DFT results

With HSE06, we obtain for Ag$_2$ZnSiS$_4$ [#7] a total magnetic moment per atom of 0.00 μB/atom.
Calculations on SmGa [#63] with r2SCAN (remark: 4f moments left out) yield a total magnetic moment per atom of 0.14 μB/atom.